DFT (r2SCAN) gives Cs2TeF6 (space group P6_3mc) a mean Bader charge (Cs) of 0.94 e, a mean Bader charge (Te) of 2.73 e and a mean Bader charge (F) of -0.77 e.